r2SCAN0 gives C6H18Cr2N12 (R-3) (+1.6% uniaxial strain along [1-100]) a largest atomic spin magnetic moment of 2.741 μB.
DFT (LDA) predicts that C12H16Cl2CuN4O8 (P-1) has a largest atomic spin magnetic moment of 0.000 μB.
r2SCAN+rVV10 predicts that Pb4MnSe2Te3 (I4mm) (+1.2% biaxial strain in the (001) plane) (remark: not the ground state) has a largest atomic spin magnetic moment of 4.588 μB, a strain energy of 3.294 meV atom⁻¹ and a half-trace of the in-plane stress tensor (compression negative) of 1.403 GPa.
PBE0-1/3 gives murdochite-type Mg6MnO8 a largest atomic spin magnetic moment of 3.042 μB.
DFT-PBEsol gives HMnOBr (Pmc21) (on the lattice of HMnOCl) a largest atomic spin magnetic moment of 4.361 μB.
WC predicts that CsNaMnH6 (F-43m) has a largest atomic spin magnetic moment of 2.973 μB, a spin-orbit-induced magnetic anisotropy energy (positive for an easy axis) of 0.000 meV atom⁻¹, a magnetocrystalline anisotropy energy per unit volume (positive values favor an easy axis) of 0.000 MJ/m³ and an orbital moment of the most magnetic element of 0.003 μB.
DFT-PBEsol gives BaLaFeHfO6 (I-4) (remark: not the ground state) a largest atomic spin magnetic moment of 3.978 μB and a median optical excitation energy of 6.850 eV.
hybrid DFT (HSE06) gives RuAuF6 (R-3m) a largest atomic spin magnetic moment of 1.901 μB.
optB88-vdW+U predicts that Ba2CoUO6 (Fm-3m) has a largest atomic spin magnetic moment of 2.408 μB.
hybrid DFT (HSE06) gives Cs2MoOBr5 (I4mm) a largest atomic spin magnetic moment of 0.912 μB.
SOGGA gives NaCuMnTeSe (P3m1) a largest atomic spin magnetic moment of 4.132 μB.
DFT (LDA) gives KNiSbBr2Cl4 (C2) a largest atomic spin magnetic moment of 1.416 μB and a directional harmonic mean hole mass ⟨1/mh*⟩⁻¹ of 3.590 m0.
hybrid DFT (HSE06) gives KIn2TiCl6 (R3) (-2% uniaxial strain along [1-100]) a largest atomic spin magnetic moment of 0.887 μB.
hybrid DFT (HSE06) predicts that MgCrF5 (C2/c) (spins 90° spiral) has a largest atomic spin magnetic moment of 2.849 μB and a ΔE relative to the FM-initialised state of 0.954 meV per Cr atom.
LDA+U gives BiCrCl6 (C2) (spins up-up-down) a largest atomic spin magnetic moment of 2.890 μB and a ΔE relative to the FM-initialised state of -0.013 meV per Cr atom.
hybrid DFT (HSE06) gives Np2S5 (P42/nmc) (remark: doubtful: the k-mesh, or the interpolation on it, may be too coarse) a largest atomic spin magnetic moment of 2.925 μB.